baddeleyite-type HfO2, Ta interstitial defect (Ta_i), net spin 0 μB at charge +5 and 1 μB at charge +4 by HISS (remark: the same atoms are lower as another defect; an unsure charge correction; the host also self-traps holes; such values missed their lab check) => emission linewidth at 0 K for hole capture by the +4 charge state 0.52 eV
β-Si3N4 (space group P63/m), interstitial Au, net spin 1 μB at charge 0 and 0 μB at charge -1 by DD-r²SCAN (remark: such values missed their lab check) => emission FWHM at 0 K for electron capture in charge state 0 0.61 eV, emission linewidth at 0 K for hole capture by the -1 charge state 0.60 eV
4H-SiC (space group P6_3mc, no. 186), S on the C site (S_C), on the hexagonal site of C, net spin 1 μB at charge +1 and 0 μB at charge 0 by r2SCAN meta-GGA (remark: such values missed their lab check) => emission linewidth at 0 K for hole capture by the 0 charge state 0.47 eV
diamond cubic Si (space group Fd-3m), interstitial Fe, net spin 3 μB at charge +1 and 2 μB at charge 0 by DD-r²SCAN (remark: this level is far from its measurements; such values missed their lab check) => emission FWHM at 0 K for electron capture in charge state +1 0.12 eV, emission linewidth at 0 K for hole capture by the 0 charge state 0.12 eV